First-principles data

Within PBE+D3(BJ), BeZnSeTe (space group Pmm2, no. 25) (+3.6% biaxial strain in the (100) plane, other dimensions held) is found to have a strain-induced change in total energy of 11.17 meV atom⁻¹ and a ⟨σ_∥⟩ (tension positive) of 2.097 GPa.

Within GFN1-xTB (tight binding), InAl2P3 (space group P3m1, no. 156) (+1% uniaxial strain along [1-100]) is found to have a strain-induced change in total energy of 0.596 meV atom⁻¹ and a uniaxial stress (+ tensile, − compressive) of 0.831 GPa.

Li4BaMgSi2 (space group Pmm2, no. 25) (-2.4% biaxial strain in the (100) plane) was studied in MACE-MPA-0 (machine-learned potential) (remark: doubtful: it relaxed to a cell whose proportions differ from the given one's by over 8%), where its strain-induced change in total energy equals 3.843 meV atom⁻¹ and its ⟨σ_∥⟩ (tension positive) equals -1.293 GPa.

In2GaAlN4 (space group I-4, no. 82) (+4.5% shear strain between [100] and [001]) was studied in DFT (PBEsol), where its strain-induced change in total energy equals 9.647 meV atom⁻¹ and its shear stress τ equals 5.282 GPa.

aluminum nitride (space group F-43m, no. 216) (-2% biaxial strain in the (111) plane) was studied in MACE-MPA-0+D3(BJ) (machine-learned potential), where its strain-induced change in total energy equals 13.45 meV atom⁻¹ and its ⟨σ_∥⟩ (tension positive) equals -10.56 GPa.

Within MACE-MPA-0 (machine-learned potential), Sc5PtSb3 (space group P63/mcm, no. 193) (+3% biaxial strain in the (0001) plane, other dimensions held) is found to have a strain-induced change in total energy of 23.11 meV atom⁻¹ and a ⟨σ_∥⟩ (tension positive) of 5.314 GPa.

Within DFT (PBE), defect chalcopyrite CdGa2Te4 (space group I-4) (+1.5% uniaxial strain along [001]) is found to have a strain-induced change in total energy of 0.477 meV atom⁻¹ and a uniaxial stress (+ tensile, − compressive) of 0.374 GPa.

Within PET-MAD-S 1.6 (machine-learned potential), Pb2Sn2S2TeSe (space group Pmm2, no. 25) (+3% biaxial strain in the (001) plane) is found to have a strain-induced change in total energy of 11.55 meV atom⁻¹ and a ⟨σ_∥⟩ (tension positive) of 1.999 GPa.

A free-standing 2D crystal of ZrTiSn2S8 (+3% biaxial strain in its plane) was studied in r2SCAN meta-GGA, where its strain-induced change in total energy equals 18.43 meV atom⁻¹ and its mean in-plane 2D stress (positive = tensile) equals 2.474 N/m.

Sn2Ge2SSe3 (space group R-3m, no. 166) (+2.4% biaxial strain in the (0001) plane) was studied in DFT (PBEsol), where its strain-induced change in total energy equals 7.117 meV atom⁻¹ and its ⟨σ_∥⟩ (tension positive) equals 2.096 GPa.

Within MACE-MPA-0 (machine-learned potential), Au4PbBi (space group F-43m, no. 216) (+0.8% biaxial strain in the (001) plane) is found to have a strain-induced change in total energy of 0.411 meV atom⁻¹ and a ⟨σ_∥⟩ (tension positive) of 0.362 GPa.

Within PET-OMAD-S+D3(BJ) (machine-learned potential), WMoS2Se2 (space group P-6m2, no. 187) (+1.5% biaxial strain in the (0001) plane) is found to have a strain-induced change in total energy of 6.517 meV atom⁻¹ and a ⟨σ_∥⟩ (tension positive) of 3.881 GPa.